Calculated properties

formula	case	functional	remark	result
bare (110) face of molybdenum	reaction Ru(EtCp)2 → C14H17Ru* + H* (by C-H scission; Ru(EtCp)2 = bis(ethylcyclopentadienyl)ruthenium) at a full inhibitor layer of (dimethylamino)trimethylsilane (bound by SiMe3(NMe2) → SiC5H14N* + ½ H2; 2.0 per nm²), less one molecule per cell,, at a gas pressure of 10 Pa, in a 1.54 nm² simulation cell	transition-state theory on optB88-vdW//r²SCAN+rVV10	not checked against measurements; an unconfirmed saddle; with estimated vibrations	Arrhenius activation energy of the reaction from the adsorbed state (250 °C) 0.32 eV; log10 of the rate constant of the reaction from the adsorbed state in s⁻¹ (250 °C) 10.0; log10 of the reverse rate constant in s⁻¹ (250 °C) 10.8; log10 of the reaction probability per collision (250 °C) 0.0
gas-phase dissociative ionization e⁻ + AlMe2Et → AlMe2 + C2H5⁺ + 2 e⁻	-	CCSD(T)//ωB97X-D3(BJ)	not checked against measurements	thermochemical threshold energy at 0 K 11.39 eV